{"compound": "EuOF", "space_group": "R-3m, No. 166", "method": "r2SCAN", "Eu root mean square displacement (1D RMSD) at 0 K [Å]": 0.030, "O root mean square displacement (1D RMSD) at 0 K [Å]": 0.055, "F root mean square displacement (1D RMSD) at 0 K [Å]": 0.060}
{"compound": "TaSb3S8", "space_group": "R-3m, No. 166", "method": "r2SCAN+rVV10", "Ta root mean square displacement (1D RMSD) at 0 K [Å]": 0.037, "Sb root mean square displacement (1D RMSD) at 0 K [Å]": 0.041, "S root mean square displacement (1D RMSD) at 0 K [Å]": 0.055}